Simulation summary

* HfZr2TiO8 (#82), neutral Va(Zr) (4-fold site), 24-atom supercell, referenced to the pure elements: BLYP (remark: doubtful: it includes the strain energy of another functional's geometry) formation energy 16.29 eV
* Zn4SSeTe2 (#111), neutral Va(Se), 32-atom supercell, referenced to the pure elements: r2SCAN formation energy 3.61 eV
* CsLaS2 (R-3m), neutral S vacancy, under +2% of biaxial strain in the (0001) plane (on the ordered crystal's own axes), 28-atom cell, from the pure elements: MACE-MPA-0 (machine-learned potential) formation energy 3.99 eV
* Bi2Te3 (#166), neutral Va(Te) (3-fold site), supercell size: 35 atoms, chemical potential limit: Te-rich: PBE+D4 (remark: doubtful: it includes the strain energy of another functional's geometry) formation energy 1.73 eV
* GaAl5N6 (#8), neutral Ga(Al) (site 2 of 5), 36-atom supercell, referenced to the pure elements: LDA formation energy 1.88 eV
* Pb3Sn3S3Te2Se (#8), neutral Va(S) (site 1 of 2), 36-atom supercell, referenced to the pure elements: PET-OMAD-S (machine-learned potential) formation energy 1.83 eV
* Al6Sb5As (#6), neutral Va(Sb) (site 2 of 5), 24-atom supercell, referenced to the pure elements: PBEsol formation energy 3.32 eV
* In5Al2N7 (#5), neutral Va(Al), 28-atom supercell, referenced to the pure elements: LDA (remark: doubtful: it includes the strain energy of another functional's geometry) formation energy 9.79 eV
* TiTa2Nb2N5 (#139), neutral Va(N) (next to 1 Nb, 4 Ta and 1 Ti), 50-atom supercell, referenced to the pure elements: r2SCAN (remark: doubtful: it includes the strain energy of another functional's geometry) formation energy 0.61 eV
* rutile SnO2 (#136), neutral Va(Sn), biaxially strained by +3% in the (001) plane, supercell of 24 atoms, oxygen-rich: LDA formation energy 6.94 eV
* SnSiO4 (Cmmm), neutral Sn-on-Si antisite, 24-atom cell, from the pure elements: LAK (remark: doubtful: it includes the strain energy of another functional's geometry) formation energy 2.46 eV
* NbW3Se8 (Pmm2), neutral Nb-on-W antisite (site 1 of 3), 24-atom cell, from the pure elements: PBEsol (remark: doubtful: it includes the strain energy of another functional's geometry) formation energy -0.90 eV
* CuPt-ordered GaP0.5As0.5, neutral Ga(As), 28-atom supercell, referenced to the pure elements: PW91 (remark: doubtful: it includes the strain energy of another functional's geometry) formation energy 2.19 eV
* 2H-MoSe2, neutral Va(Se), supercell size: 24 atoms, chemical potential limit: Mo-rich: LDA formation energy 2.22 eV
* ordered In0.5Ga0.5S (#164), neutral In(i), +0.75% biaxial (0001) strain, 32-atom supercell, elemental reference states: PET-OMAD-S+D3(BJ) (machine-learned potential) formation energy 1.67 eV
* CrCS (#31), neutral Va(Cr), 24-atom supercell, referenced to the pure elements: r2SCAN (remark: doubtful: it includes the strain energy of another functional's geometry) formation energy 1.28 eV